Calculated properties

At the PBE0@PBE level, a hexagonal gallium nitride(101̄0) slab (8.3 Å slab) shows an E_vac − E_VBM of 6.90 eV. As measured, GaN (P63mc) has an ionisation energy of 7.5 eV (p-type; sum of electron affinity and band gap).
At the DFT-LDA level, a Cd₂Hg₃ZnTe₆(010) slab in Cm (13.5 Å slab) shows an E_vac − E_VBM of 5.19 eV.
At the DFT (r2SCAN) level, a PbHgS₂(112̄0) slab in R3m (8.2 Å slab) shows an E_vac − E_VBM of 5.37 eV.
According to optB86b-vdW, an isolated sheet of MoSeS (molybdenum sulfide selenide) in C2/m (1-layer) has an E_vac − E_VBM of 5.71 eV.
At the optB88-vdW level, the (11-20) surface of MgZnS2 in R3m (3.9 Å film) shows an E_vac − E_VBM of 6.71 eV.
At the PBE0 level, a sheet of InGaSSe in R3m (1 layer) (remark: doubtful) shows an E_vac − E_VBM of 6.84 eV.
At the hybrid DFT (HSE06) level, a wurtzite copper(I) iodide(101̄0) slab in P6₃mc (14.5 Å slab) shows an E_vac − E_VBM of 5.52 eV. Experiment gives CuI (F-43m) an ionisation energy of 6 eV (photoemission threshold).
According to RPBE, a (111) slab of Li₂O (lithium oxide) in Fm3̄m (7.9 Å slab) has an E_vac − E_VBM of 3.70 eV.
According to PBE0@PBE, an isolated sheet of InTe (indium monotelluride) in R3m (2 layers thick) has an E_vac − E_VBM of 5.61 eV.
At the DFT-LDA level, an isolated sheet of BN (boron nitride) in P6̄m2 (3 layers thick) shows an E_vac − E_VBM of 6.03 eV.
According to DFT (r2SCAN), a rutile hafnium oxide(001) slab in P4₂/mnm (8.0 Å slab) has an E_vac − E_VBM of 5.45 eV.
According to DFT (PBE), a ferroelectric lithium tantalate(112̄0) slab in R3c (10.3 Å slab) has an E_vac − E_VBM of 6.69 eV.